PET-MAD-S 1.6 (machine-learned potential) gives neutral antisite Cu on the Au sublattice (10-fold site) in Au10CaCu2 in P-1, triclinic (26-atom supercell, elemental reference states) a formation energy E_f of -0.09 eV.

PBEsol predicts that neutral antisite Ca on the Al sublattice in AlCaCuZn in R3m, rhombohedral (32-atom supercell, elemental reference states) has a formation energy E_f of 1.70 eV.

SevenNet-l3i5 (machine-learned potential) gives the neutral Al vacancy (6-fold site) in Al7Ti6 in R-3m, rhombohedral (titanium-rich, 52 atoms/cell) a formation energy E_f of 0.66 eV.

PBEsol gives neutral antisite S on the Se sublattice in SSe3Y4 in Pm-3m, cubic (32-atom supercell, elemental reference states) a formation energy E_f of -0.62 eV.

SevenNet-0 (machine-learned potential) gives a neutral Pt-on-In antisite (4-fold site) in ScPtIn2 in C2/m (32-atom cell, from the pure elements) (remark: doubtful: it relaxed to a cell whose proportions differ from the given one's by over 8%) a formation energy E_f of -0.44 eV.

r2SCAN predicts that neutral B at an interstitial site in Pd14ScZn in P4/mmm, tetragonal (32-atom supercell, elemental reference states) has a formation energy E_f of -1.03 eV.

PBEsol predicts that the neutral S vacancy (site 5 of 6) in CdS6Zn5 in Cm, monoclinic (24-atom supercell, elemental reference states) has a formation energy E_f of 3.22 eV.

AM05 predicts that the neutral Zn vacancy (site 7 of 7) in CdS6Se2Zn7 in P1, triclinic (32-atom supercell, elemental reference states) (remark: doubtful: it includes the strain energy of another functional's geometry) has a formation energy E_f of 3.74 eV.